Calculated properties

OsLi<sub>2</sub>Si in F-43m
functional: phonons alone in r²SCAN, at 300 K
mean free path of conduction electrons at 300 K with the r2SCAN meta-GGA: 10.9 nm